Sr2AuBi (Fm-3m), temperature: 600, bands: hse06, carriers: electrons, doping: 19; perturbation theory (r²SCAN); ε∞ used in AMSET 21.8
Lu2 Sb1 Te1 (R-3m, rhombohedral); r²SCAN+rVV10; shear modulus 41 GPa; Young's modulus E 103 GPa
Br8 I6 Zr7 (R3, rhombohedral), temperature: 300; r²SCAN+rVV10; c-axis phonon thermal conductivity κph at T = 300 K (Boltzmann transport equation, r²SCAN meta-GGA) 1.13 W m-1 K-1
C1 N2 Nb1 Ti2 (R3m, rhombohedral); DFT (r2SCAN); shear modulus 190 GPa; Young's modulus E 469 GPa
(001) C3 Nb2 Ti1 surface (I41/amd, tetragonal); DFT (r2SCAN); surface energy per unit area 1.6 J/m²
ScTiCN (P4/mmm), spin-orbit: if heavy; DFT (r2SCAN); ρph(300 K) along the best-conducting direction (r2SCAN, SOC-corrected where applicable) 33.84 uOhm cm; ρ_max/ρ_min over directions (r2SCAN, SOC-corrected where applicable) 1.13; phonon-limited resistivity at 77 K from the Ziman formula (r2SCAN, including any spin-orbit correction) 1.41 uOhm cm; temperature coefficient of the phonon-limited resistivity at 300 K 0.498 % per K; electron transport relaxation time τtr at 300 K (Drude model, r2SCAN, incl. any SOC correction) 21.4 fs; Drude plasma frequency from r2SCAN, SOC-corrected where applicable 2.55 eV
(11-20) B1 F7 S1 surface (P31, trigonal); r²SCAN+rVV10 (remark: perhaps lowered by a distortion); surface energy per unit area 0.2 J/m²
Ba1 F4 Sr1 (I41/amd, tetragonal); r²SCAN, at 300 K with vibrations; equilibrium volume at 300 K (r2SCAN + phonons) 18.31 A^3/atom